DFT results

Task: estimate the r²SCAN+rVV10 result for atomic H adsorbed on bare Cu(100) (coverage 0.99 per nm²).
Answer: shortest bond from adsorbate H to surface Cu 1.86 Å